First-principles data

We ran r²SCAN+rVV10 on O on Se's site beside a vacancy of Se in the same plane in free-standing monolayer 2H-WSe2 (remark: a lower bound, as the guest's own compounds aren't counted; not checked against measurements) and found that its defect formation energy in the neutral charge state, W-rich limit, O2 gas as the O reservoir is -0.50 eV and its defect formation energy in the neutral charge state, Se-rich limit, O2 gas as the O reservoir is 1.12 eV.
We ran rev-vdW-DF2 on interstitial Mo inside the layer in free-standing monolayer MoS2 (2H) under 2% biaxial compression (remark: the same atoms are lower as another defect; not checked against measurements) and found that its formation energy of the neutral defect relative to bulk bcc Mo is 4.94 eV, its defect formation energy in the neutral charge state, Mo-rich limit is 4.94 eV and its defect formation energy in the neutral charge state, S-rich limit is 7.58 eV.
When Co interstitial within a freestanding 2H-WS2 monolayer is calculated with r²SCAN+rVV10 (remark: the same atoms are lower as another defect; not checked against measurements), the E_f (q = 0) vs. hcp Co is 5.69 eV.